FeIn (P6/mmm) / GGA-PBEsol / atomic volume 17.4 Å3/atom
WMoTe3Se (Cm) / rVV10 (remark: doubtful: it relaxed to a cell whose proportions differ from the given one's by over 8%) / atomic volume 25.2 Å3/atom